Calculated properties

When a C atom (in C6H16N2Zr; bonded to 3 H and C; one of 2 alike) of the adsorbed product of the step O-H* + O-Zr(NEtMe)3* → (O)2Zr(NEtMe)2* + HNEtMe (earlier: Zr(NEtMe)4 binds at O-H and loses NEtMe as HNEtMe) on La2O3(0001) (hexagonal, hydroxylated, 10.0 OH/nm²) (θ = 0.83 nm⁻²) is calculated with PBEsol ΔSCF on r²SCAN+rVV10 geometries (remark: not checked against measurements; one of several forms of this termination; the surface is metastable, as it has a lower form; the product may have lower forms; a little less sure, as it converged slowly), the core-level C 1s binding-energy shift (relative to C bonded to 3 H and C in gaseous Zr(NEtMe)4) is -1.58 eV.
When gaseous MoO2Cl(NEtMe) (name: chloro(ethylmethylamido)dioxomolybdenum) is calculated with binary-encounter-Bethe (BEB) theory on G0W0 levels//ωB97X-D3(BJ) (remark: not checked against measurements), the electron-impact ionization rate coefficient (Maxwellian electrons, kT = 2 eV) is 3.4e-16 m³/s, the electron-impact ionization rate coefficient (Maxwellian electrons, kT = 3 eV) is 3.2e-15 m³/s, the electron-impact ionization rate coefficient (Maxwellian electrons, kT = 5 eV) is 2.4e-14 m³/s and the electron-impact ionization rate coefficient (Maxwellian electrons, kT = 10 eV) is 1.4e-13 m³/s.
When the gas-phase dissociative ionization e⁻ + RhCp(vtms)(CO) → RhCp(CO)⁺ + SiMe3(vinyl) + 2 e⁻ (vtms: vinyltrimethylsilane) is calculated with r²SCAN-D4//ωB97X-D3(BJ) (remark: not checked against measurements), the thermochemical threshold energy at 0 K is 9.03 eV.
We ran LC-ωPBE-D3(BJ)/SMD//B3LYP-D4 on Si-Br cleavage in Si(SiH3)3-Br by F⁻ (halogen-etched Si cluster model, aqueous) (microsolvated by 6 extra waters, 1 mol/L etchant, associative route) (remark: this method missed its lab check; no saddle was found, so a constrained structure stands in for it) and found that its Gibbs energy of the first transition state relative to the separated reactants (Si-F forms, 25 °C) is 23.7 kJ/mol and its Gibbs energy of the second transition state relative to the separated reactants (Si-Br breaks, 25 °C) is -24.6 kJ/mol.
When an O atom (bonded to 4 In; 3.98 Å from the defect) (the higher in coupling of 2 such) at interstitial H (charge +1; as a hydroxyl; nearest metals In at 2.6 Å, In at 2.6 Å, In at 2.6 Å, In at 2.8 Å and In at 3.2 Å) in amorphous InGaO_x (In/Ga = 3/1) is calculated with LAK on r²SCAN geometries (remark: such values missed their lab check; a learned potential made the glass; includes a lasting rearrangement of the glass), the quadrupole coupling C_Q of ¹⁷O is 2.10 MHz.
When Ar hopping between interstitial positions in TiAl intermetallic in P4/mmm, No. 123 (transition state (highest barrier) for (001) in-plane diffusion, Ar surrounded by 3 Al and 3 Ti, host Al off its lattice positions) is calculated with r2SCAN meta-GGA (remark: run without spin, though r2SCAN would give the crystal moments), the vibrational energy ħω of Ar in the fixed host (lower of two modes across the path) is 29 meV and the vibrational energy ħω of Ar in the fixed host (higher of two modes across the path) is 34 meV.
When a N–H defect pair (N_O–H_i) in bixbyite In2O3 in Ia-3, No. 206 (total magnetic moment 1 μB for q = +1 and 0 μB for q = 0, metastable configuration at q = 0) is calculated with r²SCAN + one-dimensional multiphonon theory with HSE06 coupling (remark: one charge is never the lowest (negative U); the host also self-traps holes; from an extrapolated curve; such values missed their lab check badly, and real capture can be far faster), the direct multiphonon capture cross-section at 300 K (hole capture at charge 0) is 9.6e-16 cm².
We ran r²SCAN with a full core hole on an O atom (neighbours In at 2.01 Å (which has 5 O), In at 2.11 Å (5 O), In at 2.19 Å (5 O); 2.63 Å from the defect) at an O vacancy (charge +2; the missing O was bonded to 3 In and 1 Ga; nearest metals In at 2.3 Å, In at 2.4 Å, Ga at 2.4 Å, In at 2.5 Å and Ga at 3.7 Å) in non-crystalline In–Ga–Zn oxide with [In]:[Ga]:[Zn] = 3:2:1 (1 eV broadening, energies calibrated against the measured ZnO peak) (remark: not checked against measurements; a learned potential made the glass) and found that its peak cross-section of the O K-edge absorption (1st of 4 peaks) is 0.96 Mb, its peak cross-section of the O K-edge absorption (2nd of 4 peaks) is 0.71 Mb, its peak cross-section of the O K-edge absorption (3rd of 4 peaks) is 0.71 Mb and its peak cross-section of the O K-edge absorption (4th of 4 peaks) is 0.36 Mb.
We ran PBEsol on r²SCAN geometries on Bi diffusion by exchange with a vacancy in Ni2Si (nickel silicide) in Pnma, No. 62 (from Bi_Ni plus V_Ni, ground-state pair has Bi moved to the Si sublattice, lattice parameters b < a < c, rich-limit chemical potentials from the elements or vanishing vacancy formation energy, competing compounds neglected) (remark: the same calculation in r2SCAN missed its lab check; an upper bound; diffusion in real samples may be far faster) and found that its activation energy of diffusion with equilibrium vacancies (Ni-rich) is 2.00 eV and its activation energy of diffusion with equilibrium vacancies (Si-rich) is 1.06 eV.
When a S interstitial (S_i) in TaN (tantalum nitride) in P-62m, No. 189 (S pushes one N aside and takes its lattice position, H2S/H2 atmosphere at 1 bar of each gas, barring compound formation) is calculated with r2SCAN meta-GGA (remark: not checked against measurements; the small cell strains the interstitial, raising its energy), the log10 of the solubility in S atoms per host atom (100 °C) is -65.5, the log10 of the solubility in S atoms per host atom (400 °C) is -37.5 and the log10 of the solubility in S atoms per host atom (800 °C) is -24.4.
We ran r2SCAN meta-GGA on an In atom (bonded to 6 O; 3.44 Å from the defect) at interstitial H (charge +1; as a hydroxyl; nearest metals Ga at 2.3 Å, In at 2.7 Å, In at 2.7 Å, In at 2.9 Å and In at 2.9 Å) in non-crystalline In–Ga–Zn oxide with [In]:[Ga]:[Zn] = 3:1:2 (remark: not checked against measurements; a learned potential made the glass; includes a lasting rearrangement of the glass; without the cell's charged background, about 0.2 eV higher per unit of positive charge; with the core hole its sign may differ) and found that its initial-state In 1s binding-energy shift (relative to its element's mean in the defect-free film) is 0.01 eV and its initial-state In 1s binding-energy shift (relative to the same atom without the defect) is 0.06 eV.
We ran HSE06-D3(BJ)//r²SCAN+rVV10 on the reaction AsH2C(CH3)3(g) + CH3* → AsHC(CH3)3* + CH4(g) (exchange with a surface group; the molecule's H atom bonds to the surface group's C atom, and the rest of the molecule stays on the surface) at a surface In atom on otherwise clean InP(110) (a neighbouring P bears H, 1.47 nm² cell) (remark: not checked against measurements) and found that its activation barrier (from the adsorbed state) is 1.12 eV, its transition-state energy (relative to the separated reactants) is -0.20 eV and its reverse barrier (from the adsorbed products) is 1.36 eV.